Computed values

Zr4Ir2Co [#166] by DFT-r2SCAN → magnetization M 0.2 μ_B/atom
V3Co2 [#123], constrained to the V3Ru2 lattice by EV93 → magnetization M 0.7 μ_B/atom
WCo8 [#139] by WC → magnetization M 1.0 μ_B/atom
Mn3P [I-4], +1.6% uniaxial strain along [001] by DFT-HSE06 → magnetization M 2.3 μ_B/atom
InRuO3 [#62] by r²SCAN+rVV10 → magnetization M 0.2 μ_B/atom
FeAu [R-3m] by r²SCAN+SOC → magnetization M 1.5 μ_B/atom
MnNiSn [#194] by DFT-r2SCAN → magnetization M 1.3 μ_B/atom
MgMoF6 [#194] by TM → magnetization M 0.2 μ_B/atom
GdCoPb5 [#123] by HISS → magnetization M 1.3 μ_B/atom
YNiO2 [#123], constrained to the LaNiO2 lattice by AM05+U (remark: doubtful) → magnetization M 0.0 μ_B/atom
CaRhFeGe2 [#119] by DFT-r2SCAN → magnetization M 0.5 μ_B/atom
MoReS4 [P-6m2], at 1.5 GPa by rev-vdW-DF2 → magnetization M 0.0 μ_B/atom